According to PET-MAD-S 1.6 (machine-learned potential), TiTaMo2 (Fm-3m) has an energy of formation of -0.15 eV per atom.